Simulation summary

SnAu2CaSe4 (No. 23) by r2SCAN+rVV10 shifted to the HSE06 gap => a-axis refractive index at 589 nm 3.17, index of refraction along b at a wavelength of 589 nm 2.83, c-axis refractive index at 589 nm 3.08
SnCs2O12H6 (No. 147) by r2SCAN+rVV10 shifted to the HSE06 gap => index of refraction at 589 nm for light polarized perpendicular to the c-axis 1.68, c-axis refractive index at 589 nm 1.66
SnSm2S5 (No. 55) by r2SCAN shifted to the HSE06 gap => a-axis refractive index at 589 nm 3.29, index of refraction along b at a wavelength of 589 nm 3.22, c-axis refractive index at 589 nm 3.10
ordered FeAs1.5P0.5 (No. 6) by r2SCAN shifted to the HSE06 gap => index of refraction along b at a wavelength of 589 nm 4.49, 589 nm refractive index along an indicatrix axis inclined at 3° to a 4.74, RI at 589 nm (close to the ab-plane normal) 5.33
C10H10O4 (P-1) by r2SCAN+rVV10 shifted to the HSE06 gap => 589 nm refractive index along an indicatrix axis inclined at 36° to a 1.58, n (λ = 589 nm, E at 27° to c) 1.63, n (λ = 589 nm, E at 25° to b) 1.77
PbRbI2F (No. 123) by r2SCAN shifted to the HSE06 gap + SOC => index of refraction at 589 nm for light polarized perpendicular to the c-axis 2.80, c-axis refractive index at 589 nm 1.87
HgCu2O (No. 141) by r2SCAN shifted to the HSE06 gap => index of refraction at 589 nm for light polarized perpendicular to the c-axis 4.13, c-axis refractive index at 589 nm 3.27
HfGd2S5 (No. 62) by r2SCAN shifted to the HSE06 gap => a-axis refractive index at 589 nm 3.02, index of refraction along b at a wavelength of 589 nm 3.08, c-axis refractive index at 589 nm 3.02
ordered Rb0.5Li0.5YSe2 (No. 63) by r2SCAN+rVV10 shifted to the HSE06 gap => a-axis refractive index at 589 nm 2.55, index of refraction along b at a wavelength of 589 nm 2.48, c-axis refractive index at 589 nm 2.51
C11H10N2O3 (No. 11) by r2SCAN+rVV10 shifted to the HSE06 gap => 589 nm refractive index along an indicatrix axis inclined at 34° to a 1.49, index of refraction along b at a wavelength of 589 nm 1.88, n (λ = 589 nm, E at 37° to c) 2.49
ordered Mg0.2Cd0.8Te (No. 160) by r2SCAN shifted to the HSE06 gap + SOC => index of refraction at 589 nm for light polarized perpendicular to the c-axis 2.86, c-axis refractive index at 589 nm 2.90
C2PCl9 (No. 166) by r2SCAN+rVV10 shifted to the HSE06 gap => index of refraction at 589 nm for light polarized perpendicular to the c-axis 1.94, c-axis refractive index at 589 nm 1.82
C16H22N2O4S (No. 1) by r2SCAN+rVV10 shifted to the HSE06 gap => 589 nm refractive index along an indicatrix axis inclined at 55° to a 1.61, n (λ = 589 nm, E at 39° to c) 1.72, 589 nm refractive index along an indicatrix axis inclined at 37° to a 2.64
CeK2Sb2S6 (No. 12) by r2SCAN+rVV10 shifted to the HSE06 gap => n(589 nm, E ⊥ ab) 2.48, index of refraction along b at a wavelength of 589 nm 3.52, a-axis refractive index at 589 nm 3.53
C4H8AgNO3S2 (No. 14) by r2SCAN+rVV10 shifted to the HSE06 gap => index of refraction along b at a wavelength of 589 nm 1.77, n (λ = 589 nm, E at 11° to c) 1.84, 589 nm refractive index along an indicatrix axis inclined at 12° to a 1.90
Bi2AcCs3O6 (No. 164) by r2SCAN+rVV10 shifted to the HSE06 gap => index of refraction at 589 nm for light polarized perpendicular to the c-axis 2.01, c-axis refractive index at 589 nm 1.96
NbS2 (No. 187) by r2SCAN+rVV10 shifted to the HSE06 gap => index of refraction at 589 nm for light polarized perpendicular to the c-axis 2.95, c-axis refractive index at 589 nm 1.71
BiSnS2Cl (C2/m) by r2SCAN shifted to the HSE06 gap + SOC => 589 nm refractive index along an indicatrix axis inclined at 27° to a 3.01, index of refraction along b at a wavelength of 589 nm 3.13, n (λ = 589 nm, E at 24° to c) 3.62
TiSr2S8O28 (No. 14) by r2SCAN shifted to the HSE06 gap => 589 nm refractive index along an indicatrix axis inclined at 13° to a 1.63, n (λ = 589 nm, E at 37° to c) 1.65, index of refraction along b at a wavelength of 589 nm 1.66
ordered BiTeBr0.5Cl0.5 (No. 156) by r2SCAN shifted to the HSE06 gap + SOC => index of refraction at 589 nm for light polarized perpendicular to the c-axis 3.72, c-axis refractive index at 589 nm 3.34
BaPt(BO3)2 (R-3) by r2SCAN shifted to the HSE06 gap => index of refraction at 589 nm for light polarized perpendicular to the c-axis 2.10, c-axis refractive index at 589 nm 1.89
Ga7Te10 (R32) by r2SCAN+rVV10 shifted to the HSE06 gap => index of refraction at 589 nm for light polarized perpendicular to the c-axis 3.44, c-axis refractive index at 589 nm 3.62
BiDy2K3Te6 (No. 12) by r2SCAN+rVV10 shifted to the HSE06 gap => n(589 nm, E ⊥ ab) 2.80, index of refraction along b at a wavelength of 589 nm 3.18, a-axis refractive index at 589 nm 3.18
AgInH2P2O8 (No. 14) by r2SCAN shifted to the HSE06 gap => 589 nm refractive index along an indicatrix axis inclined at 40° to a 1.67, index of refraction along b at a wavelength of 589 nm 1.68, n (λ = 589 nm, E at 45° to c) 1.68